First-principles data

| Compound | Symmetry | Functional | Re(ε) at 633 nm | Imaginary part of the dielectric constant at a wavelength of 633 nm |
|---|---|---|---|---|
| BaAuGa<sub>2</sub> | Cmcm, orthorhombic | r2SCAN meta-GGA | -1.7 | 14 |
| V<sub>3</sub>Ru | Fm-3m, cubic | r2SCAN meta-GGA | -3.8 | 35 |